Simulation summary

Crystal	Symmetry	System	Method	Result
NiSi	Pmmn	-	DFT (PBE)	D(E) averaged from about 0.2 eV below to about 0.2 eV above EF 0.272 states/eV per atom; mean Fermi velocity ⟨vF⟩ 5.845 10⁵ m/s
C40 VSi2(0001)	P6422	10.6 Å thick film	DFT (PBEsol)	D(E) averaged from about 0.2 eV below to about 0.2 eV above EF 0.637 states/eV per atom; spin polarization near the Fermi level -6.33 %; largest local magnetic moment (spin contribution) 1.094 μ_B
VNbO4(010)	P21/c	9.4 Å thick film	DFT (PBEsol)	D(E) averaged from about 0.2 eV below to about 0.2 eV above EF 0.420 states/eV per atom; spin polarization near the Fermi level 93.69 %; largest local magnetic moment (spin contribution) 1.437 μ_B
ordered Ta0.25Nb0.75	Fm-3m	-	WC	D(E) averaged from about 0.2 eV below to about 0.2 eV above EF 1.486 states/eV per atom; mean Fermi velocity ⟨vF⟩ 5.297 10⁵ m/s
TiCuAl3(11-20)	P3m1	8.3 Å thick film	DFT (PBE)	D(E) averaged from about 0.2 eV below to about 0.2 eV above EF 0.772 states/eV per atom
B2 AuMg(110)	-	4.6 Å thick film	LDA (VWN)	D(E) averaged from about 0.2 eV below to about 0.2 eV above EF 0.524 states/eV per atom
CoWP(001)	Pnma	6.7 Å thick film	r2SCAN meta-GGA	D(E) averaged from about 0.2 eV below to about 0.2 eV above EF 0.560 states/eV per atom
NiTeSe(11-20)	P3m1	9.3 Å thick film	DFT (PBEsol)	D(E) averaged from about 0.2 eV below to about 0.2 eV above EF 0.508 states/eV per atom
TaNbC2	P-6m2	-	PW91	D(E) averaged from about 0.2 eV below to about 0.2 eV above EF 0.402 states/eV per atom
1H-CaAlSi	-	-	r2SCAN meta-GGA	D(E) averaged from about 0.2 eV below to about 0.2 eV above EF 0.316 states/eV per atom; mean Fermi velocity ⟨vF⟩ 6.951 10⁵ m/s
Pd2Si(10-10)	P-62m	16.8 Å thick film	DFT (PBE)	D(E) averaged from about 0.2 eV below to about 0.2 eV above EF 0.226 states/eV per atom
MoSiO4	Cmmm	-	DFT (PBEsol)	D(E) averaged from about 0.2 eV below to about 0.2 eV above EF 0.335 states/eV per atom; G_VRH 163.2 GPa; Hill Young's modulus EH 413.2 GPa
HfZr3N4	P-6m2	(11-20) surface, 6.3 Å film	DFT (PBEsol)	D(E) averaged from about 0.2 eV below to about 0.2 eV above EF 0.628 states/eV per atom
TiSi	-	(001) film, ca. 10 Å thick, outermost silicon exchanged for aluminum	DFT (PBEsol)	D(E) averaged from about 0.2 eV below to about 0.2 eV above EF 0.784 states/eV per atom; spin polarization near the Fermi level -8.06 %; largest local magnetic moment (spin contribution) 0.454 μ_B
β-Sn-type InSb(100)	-	5.8 Å thick film	DFT (PBE)	D(E) averaged from about 0.2 eV below to about 0.2 eV above EF 0.460 states/eV per atom
ordered Hf0.5Ti0.5Ge0.5Si1.5	-	(100) film, roughly 9 angstroms thick, using the ordered phase's crystallographic axes, outermost germanium atoms replaced by tin	DFT-LDA	D(E) averaged from about 0.2 eV below to about 0.2 eV above EF 0.564 states/eV per atom